{"formula": "Nb5Mo", "sg": "P4/mmm", "xc": "r2SCAN+SOC", "average DOS within approximately ±0.2 eV of the Fermi level [states/eV per atom]": 1.137}